DFT results

At the SCAN+rVV10 level, an In substitutional on As in CdAs2 [I4122] (1 in 16) (remark: doubtful: it includes the strain energy of another functional's geometry) shows a ΔE_sub of 1.62 eV.